DFT results

| formula | symmetry | case | method | remark | result |
|---|---|---|---|---|---|
| Ga2Au3Cu3 | Fmmm | - | PBEsol | - | near-Fermi-level density of states (DOS, window half-width ≈ 0.4 eV) 0.317 states/eV per atom; highest zone-center phonon frequency of the computed cell 203.9 cm^-1 |
| alpha-Li2O | - | uniaxial ε_[110] = +2.4%, ε⊥ = 0 | PBEsol | - | strain energy per atom 2.264 meV/atom; uniaxial stress (+ tensile, − compressive) 3.877 GPa |
| Ga2Al5Sb7 | R3m | - | AM05 | doubtful: it includes the strain energy of another functional's geometry | ΔHf -0.12 eV atom⁻¹ |
| CrTi2N | R-3m | - | PBEsol | - | ΔHf -0.84 eV atom⁻¹ |
| ZrIn2MgN4 | I-42m | - | PBEsol | without LO-TO splitting | highest Γ-point phonon frequency 681 cm^-1 |
| Cu8Ga | I4/mmm | - | HSE06 | - | ΔHf -0.06 eV atom⁻¹ |
| BiYCd2O6 | R3 | - | PBEsol | - | calculated minimum vertical band gap 1.070 eV |
| BiY2O2 | I4/mmm | - | WC | - | near-Fermi-level density of states (DOS, window half-width ≈ 0.2 eV) 0.121 states/eV per atom |